Simulation summary

Q: What does r2SCAN+rVV10 give for the etch step *HfF5 + HF(g) → *HfF5-F + H (on 1 O) (HF splitting its H-F bond) on amorphous HfO2 with 6.7 F per nm² (at a site where one Hf atom starts bonded to F at 1.89, F at 2.06, F at 2.09, F at 2.15, F at 2.16, O at 1.96 Å, 1.19 nm² cell) (remark: one patch of a glass that a learned potential made; one site of one small amorphous model; the surface is metastable, as it has a lower form)?
A: The length of the new Hf-F bond in the product is 1.93 Å.